DFT results

Crystal, System, Theory, Remark, Height-matched single-line IR intensity gained per simulation cell [km/mol]
Si(001)-(2×1) surface terminated with hydrogen except at the reaction site, "gain peak (mostly the antisymmetric C-H stretch of CH3 bonded to Si) in the infrared difference spectrum (after less before, reacting groups only, field normal to the surface, 20 cm-1 line width) of the step SiH3CH3(g) → SiH2CH3* + H* (at the two atoms of one dimer (bare Ge and bare Ge)), 2.4 nm² surface cell", r2SCAN+rVV10, "not checked against measurements; this method's intensities are noisy on Si and Ge, and weak ones by twofold or more; the product may have lower forms", 1.4